First-principles data

We ran r2SCAN meta-GGA on a (101) film of RhAuIn4 (about 7 Å thick ({111} on the underlying cubic axes), with Tl for the outermost In) and found that its work function Φ is 4.0 eV.

We ran r2SCAN meta-GGA on tetragonal AgBiMg(001) surface (P4/nmm) (20.6 Å film) (remark: doubtful) and found that its work function Φ is 3.7 eV.

When a (001)-oriented film of BiBrMnSe2 (about 13 Å thick, with In for the outermost Bi) is calculated with HSE12 (remark: doubtful: this k-mesh is coarse for a metal), the work function Φ is 5.5 eV.

We ran DFT-LDA on orthorhombic MoO8VW2(010) surface (Cmm2) (10.2 Å film) and found that its work function Φ is 5.6 eV.

When trigonal Al2Hf3Nb(10-10) surface (P-3m1) (8.3 Å film) is calculated with SCAN+rVV10, the work function Φ is 3.9 eV.

When the (100) surface of NpRh2Ge2 (I4/mmm) (6.1 Å film) is calculated with GGA-PBEsol, the work function Φ is 4.1 eV.

When rhombohedral LaSe5Y4(11-20) surface (R-3m) (4.0 Å film) is calculated with GGA-PBEsol, the work function Φ is 3.0 eV.

When tetragonal In2SbSe(110) surface (P4/mmm) (5.9 Å film) is calculated with DFT-LDA (remark: doubtful), the work function Φ is 5.0 eV.

When orthorhombic N4TiW3(100) surface (Imm2) (5.7 Å film) is calculated with r2SCAN meta-GGA, the work function Φ is 4.5 eV.

When a (10-10)-oriented film of AuMg3Pd2Sc3 (about 12 Å thick (on the ordered crystal's own axes)) is calculated with GAM, the work function Φ is 3.4 eV.

When the (010) surface of Ti4MoBi (C2/m) (6.8 Å film) is calculated with r2SCAN meta-GGA, the work function Φ is 3.4 eV.

We ran WC on the (11-20) surface of Zr4InC2S (P-6m2) (6.7 Å film) and found that its work function Φ is 2.8 eV.

When cubic CoRuSc2(110) surface (Fm-3m) (4.4 Å film) is calculated with HSE12s, the work function Φ is 3.3 eV.

When the (101) surface of Y3Rh2Sn (P4/mmm) (9.7 Å film) is calculated with HSE06 hybrid DFT, the work function Φ is 3.1 eV.

When tetragonal AgGa5Mg4(101) surface (P4/mmm) (8.9 Å film) is calculated with r2SCAN-L, the work function Φ is 3.9 eV.

We ran HSE06 hybrid DFT on hexagonal Ge2Ni6Si(10-10) surface (P-62m) (11.1 Å film) and found that its work function Φ is 4.9 eV.

When the (11-20) surface of Sc4Pd2NiZn (R-3m) (11.5 Å film) is calculated with optPBE-vdW, the work function Φ is 3.7 eV.

We ran HSE06 hybrid DFT on a (110)-oriented film of Ag3Pt2 (about 9 Å thick ({210} on the underlying cubic axes), with Li for the outermost Ag) and found that its work function Φ is 4.1 eV.

When a (010)-oriented film of Ni2SbSn (about 10 Å thick (on the ordered crystal's own axes)) is calculated with r2SCAN meta-GGA, the work function Φ is 4.6 eV.

We ran HSE06 hybrid DFT on the (0001) surface of RhCu3Ga3 (P63/m) (6.2 Å film) and found that its work function Φ is 4.6 eV.

When tetragonal AuIr2Zn3(110) surface (P4/mmm) (4.4 Å film) is calculated with HSE06 hybrid DFT, the work function Φ is 4.6 eV.

When the (0001) surface of Mo3InS3 (P63/m) (4.4 Å film) is calculated with r2SCAN+SOC, the work function Φ is 4.6 eV.

We ran MS-B86bl on tetragonal AsFLaRh(101) surface (P4/nmm) (10.9 Å film) and found that its work function Φ is 3.5 eV.

When rhombohedral ordered W0.6Mo0.4(0001) surface (R-3m) (13.6 Å film) is calculated with DFT-LDA, the work function Φ is 4.5 eV.

When tetragonal Nb6PdV(100) surface (I4/mmm) (4.6 Å film) is calculated with optB88-vdW, the work function Φ is 4.5 eV.

When the (001) surface of AgCu (Cmmm) (9.6 Å film) is calculated with r2SCAN meta-GGA, the work function Φ is 4.1 eV.

We ran r2SCAN meta-GGA on tetragonal Cu2Pd(001) surface (I4/mmm) (4.5 Å film) (remark: doubtful) and found that its work function Φ is 4.5 eV.

When a (11-20) film of LaAuCu2 (about 9 Å thick (on the ordered crystal's own axes), with Zn for the outermost Au) is calculated with HSE06 hybrid DFT (remark: doubtful: this k-mesh is coarse for a metal), the work function Φ is 3.5 eV.

When monoclinic ordered Cd0.8Hg0.2O(100) surface (C2/m) (9.6 Å film) is calculated with GGA-PBEsol, the work function Φ is 5.1 eV.

When the (001) surface of WRu2 (I41/amd) (5.9 Å film) is calculated with HSE06 hybrid DFT, the work function Φ is 5.0 eV.

We ran BEEF-vdW on a (110)-oriented film of Au3CuHf2 (about 7 Å thick, with Ag for the outermost Au) and found that its work function Φ is 4.6 eV.

When monoclinic CGe4Si5(010) surface (Cm) (7.5 Å film) is calculated with DFT-LDA, the work function Φ is 4.6 eV.